DFT results

zincblende Si₀.₅Ge₀.₅, silicon vacancy defect complexed with carbon incorporated on the silicon sublattice, an ordered alloy, charge +1, spin 1/2, about Cs symmetry, nucleus: Si with 4 Ge at 2.40 to 2.41 Å, 6.12 Å from the atom with the most spin, mean of 2 alike
functional: hybrid DFT (HSE06)
remark: sensitive to the k-mesh; the isotropic part lacks core polarization
²⁹Si principal hyperfine coupling constant (smallest in magnitude): -6.97 MHz
²⁹Si A-tensor principal component of second-largest magnitude: -7.54 MHz
²⁹Si principal hyperfine coupling constant of largest magnitude: -12.5 MHz